Simulation summary

SiSn (F-43m) by SCAN (remark: doubtful: it includes the strain energy of another functional's geometry) → relative total energy (R3̄m phase taken as zero) -74.26 meV atom⁻¹
TiS (P6₃mc, No. 186) by MACE-MPA-0 (machine-learned potential) → relative total energy (R3̄m phase taken as zero) 396.5 meV atom⁻¹
ordered Mg₀.₇₅Zn₀.₂₅O (Cmmm, No. 65) by PBE (remark: doubtful: it includes the strain energy of another functional's geometry) → relative total energy (R3̄m phase taken as zero) -0.70 meV atom⁻¹
rhombohedral graphite (C) (R-3m), started as C2/m by PET-OMAD-S (machine-learned potential) (remark: doubtful: it includes the strain energy of another functional's geometry) → relative total energy (R3̄m phase taken as zero) -0.01 meV atom⁻¹
ScGaN2 (Pna21) by PBE (remark: doubtful: it includes the strain energy of another functional's geometry) → relative total energy (R3̄m phase taken as zero) -46.63 meV atom⁻¹
wurtzite SiGe (P63mc) by r2SCAN+SOC (remark: doubtful: it includes the strain energy of another functional's geometry) → relative total energy (R3̄m phase taken as zero) 20.98 meV atom⁻¹
HfSnO₄ (Cmmm, No. 65) by PBE → relative total energy (R3̄m phase taken as zero) -136.3 meV atom⁻¹
LiGaO₂ (P4/mmm, No. 123) by revPBE (remark: doubtful: it includes the strain energy of another functional's geometry) → relative total energy (R3̄m phase taken as zero) 195.8 meV atom⁻¹
ordered CdSe₀.₅Te₀.₅ (R3m, No. 160) by PBEsol+D3 (remark: doubtful: it includes the strain energy of another functional's geometry) → relative total energy (R3̄m phase taken as zero) -49.48 meV atom⁻¹
rock-salt SiC (Fm3̄m, No. 225) by optB86b-vdW (remark: doubtful: it includes the strain energy of another functional's geometry) → relative total energy (R3̄m phase taken as zero) -19.79 meV atom⁻¹
MnCl₂ (P3̄m1, No. 164) by rSCAN (remark: not the ground state; doubtful: it includes the strain energy of another functional's geometry) → relative total energy (R3̄m phase taken as zero) 1.00 meV atom⁻¹
O2-type LiCoO₂ by MACE-MPA-0 (machine-learned potential) → relative total energy (R3̄m phase taken as zero) 11.74 meV atom⁻¹